Formula & System & Functional & Shortest S-Mo contact [Å] & Bader charge on the sulfur solute [e] & Dilation normal to the GB plane relative to the clean GB [Å] \\
\hline
S at the Σ5 (001) twist grain boundary in bcc Mo & interstitial, 2.01 solute atoms per nm² & r²SCAN & 2.33 & -1.25 & 0.22 \\